Compound & Symmetry & Case & Theory & Result \\
\hline
VPbO$_{3}$Cl & Pnma, orthorhombic & - & r2SCAN+rVV10 & mean Bader charge on lead atoms 1.47 e; mean Bader charge on vanadium atoms 2.28 e; mean Bader charge on oxygen atoms -1.03 e; mean Bader charge on chlorine atoms -0.65 e \\
IrV$_{12}$Si$_{3}$ & Pmmm, orthorhombic & - & r²SCAN & ε″ (interband, 3 eV) 20; ε″ (interband, 5 eV) 10 \\
Hf2Pt9Ag & P4/mmm & - & r²SCAN & C$_{11}$ 318 GPa; C$_{12}$ 193 GPa; C$_{13}$ 192 GPa; C$_{33}$ 316 GPa; C$_{44}$ 105 GPa; C$_{66}$ 111 GPa \\
CrSbSe$_{3}$ & Pnma, orthorhombic & 121Sb Mössbauer spectrum & r2SCAN+rVV10 & Sb isomer shift δ (vs. InSb) -5.48 mm/s; Sb quadrupole interaction eQV_zz 7.97 mm/s; zz component of the Sb electric-field-gradient tensor in its principal axis system -18.2 ×10²¹ V/m²; η of the EFG at Sb 0.14 \\